DFT results

compound  space group  functional  remark  highest phonon wavenumber at q = 0 (without LO–TO splitting) [cm^-1]
WMo4  C2/m, no. 12  DFT-PBEsol  without LO-TO splitting  253